Calculated properties

According to GAM, NbPt2Se3Te3 (#8) (4 GPa) (remark: doubtful: the average over energy may be far from the value at the Fermi level itself, and can even change the other way) has a density of states within about 0.2 eV of the Fermi level of 0.526 states/eV per atom.

At the r²SCAN level, ZrMnPd6 (#123) shows a density of states within about 0.2 eV of the Fermi level of 0.531 states/eV per atom, a spin polarisation near the Fermi level of -7.71 %, a shear modulus (Hill average) of 66.35 GPa, a Young's modulus (Hill average) of 176.3 GPa, an elastic constant C11 of 276.5 GPa and an elastic constant C12 of 90.65 GPa.

At the PBEsol level, CrVZrN3 (#156) ((0001) biaxial strain, ε = -0.75%) shows a density of states within about 0.2 eV of the Fermi level of 0.478 states/eV per atom, a spin polarisation near the Fermi level of -2.31 %, a largest spin moment on one atom of 2.222 μB, a magnetocrystalline anisotropy (positive for an easy axis) of -0.003 meV/atom, a magnetocrystalline anisotropy per volume (positive for an easy axis) of -0.052 MJ/m³ and an orbital moment of the most magnetic element of -0.024 μB.

According to MS-PBEl, LaFeSi3 (I4mm) (-4.5% uniaxial strain along [110], other dimensions held) has a density of states within about 0.2 eV of the Fermi level of 0.429 states/eV per atom, an energy relative to the unstrained cell of 25.31 meV/atom and a uniaxial stress, positive in tension of -11.18 GPa.

At the PBEsol level, ScSi2 (scandium disilicide) (#63) shows a density of states within about 0.2 eV of the Fermi level of 0.363 states/eV per atom, a shear modulus (Hill average) of 81.56 GPa, a Young's modulus (Hill average) of 192.6 GPa, a Poisson's ratio (Hill average) of 0.181, a longitudinal speed of sound in a polycrystal of 7.787 km/s and a transverse speed of sound in a polycrystal of 4.862 km/s.

According to PBEsol+SOC, ordered Ni2Ge0.5Si0.5 (#123) has a density of states within about 0.2 eV of the Fermi level of 0.399 states/eV per atom.

At the LAK level, HfRu3C (#221) ((110) biaxial strain, ε = +1.6%) shows a density of states within about 0.2 eV of the Fermi level of 0.271 states/eV per atom.

At the r²SCAN level, AuAg2Te2 (C2/m) (+2.4% biaxial strain in the (010) plane, other dimensions held) shows a density of states within about 0.2 eV of the Fermi level of 0.228 states/eV per atom.

At the WC level, PdGaCl6 (#2) shows a density of states within about 0.2 eV of the Fermi level of 0.629 states/eV per atom.

At the PBEsol+SOC level, U2Ta (#191) shows a density of states within about 0.2 eV of the Fermi level of 1.509 states/eV per atom.

At the r²SCAN level, MoZn4Cd2 (#139) (remark: doubtful: the average over energy may be far from the value at the Fermi level itself, and can even change the other way) shows a density of states within about 0.2 eV of the Fermi level of 0.614 states/eV per atom.

According to WC, PdNi2Ag2In (#156) has a density of states within about 0.2 eV of the Fermi level of 0.604 states/eV per atom.